Simulation summary

- Pd₈AuGa₂ (Immm, no. 71): r2SCAN meta-GGA cell volume per atom 15.3 Å^3/atom
- Eu₂NiO₄ (I4/mmm, no. 139): r2SCAN+U cell volume per atom 12.3 Å^3/atom